atomic oxygen on the bare Ru(10-10) surface, 1.09/nm² coverage
functional: r²SCAN+rVV10
shortest O_ads–Ru_surf bond distance: 2.00 Å

methanol on the bare RuAl(110) surface, associative (non-dissociative) adsorption at 1.00 nm⁻²
functional: RPBE
shortest O_ads–Ru_surf bond distance: 2.42 Å

MeSO3H adsorbed on bare RuO2(110), coverage 0.85 per nm², reacted: split into CH3SO3 (on Ru) and H (on O), 1 O-H bond opened
functional: rev-vdW-DF2
shortest O_ads–Ru_surf bond distance: 2.10 Å